DFT results

Nb1 O4 V1 in #65; GGA-PBEsol; volume: 10.8 Å³ per atom
Hf3Nb in Pmm2, on the lattice of Hf3Zr; GGA-PBEsol; mean distance to the nearest neighbour: 3.073 Å; mean distance from the Nb site to its 12 nearest neighbours: 3.131 Å
Ag1 Ge1 La3 S7 in #173, +2% (0001) biaxial strain; HSE06@PBE; computed smallest direct gap: 3.540 eV [measured: unstrained Ag1 Ge1 La3 S7 (hexagonal, P63): band gap = 2.5 eV]
Ga1 In1 O4 Zn1 in #160, +1% (0001) biaxial strain; PET-OMAD-S (machine-learned potential); energy relative to the unstrained cell: 1.806 meV/atom; mean in-plane stress, positive in tension: 2.482 GPa
C1 N2 Nb1 Ta1 V1 in #38; PET-OMat-S (machine-learned potential); volume: 11.0 Å³ per atom
ordered In0.5Al0.5P0.5As0.5 in #156; RPBE; computed band gap: 1.03 eV
Hf1 Os1 in #221, +2% biaxial strain parallel to (111), zero out-of-plane strain; GGA-PBE; mean distance to the nearest neighbour: 2.818 Å; shortest distance from Os to its first shell of neighbours: 2.818 Å; longest distance from Os to its first shell of neighbours: 2.869 Å
Ag3Cu2NiSn2 in R3m; SevenNet-l3i5 (machine-learned potential); energy of formation: 0.09 eV per atom
Ga1 Ni2 O6 Sb1 in #146; PBE+U; energy of formation: -1.74 eV per atom
In1 Pb4 Pd1 Y2 in #123; GGA-PBE; lowest optical phonon at the zone centre (negative if imaginary): 39.09 cm⁻¹
C5 Ta2 Ti1 W2 in #44; r²SCAN; density: 13.06 g/cm³; mean distance to the nearest neighbour: 2.186 Å; lattice constant a: 3.109 Å; lattice constant b: 4.392 Å; lattice constant c: 15.59 Å; mean distance from the Ti site to its 6 nearest neighbours: 2.191 Å
ordered PbHf0.5Ti0.5O3 in #225, +2% (001) biaxial strain; MACE-MPA-0 (machine-learned potential); volume: 13.8 Å³ per atom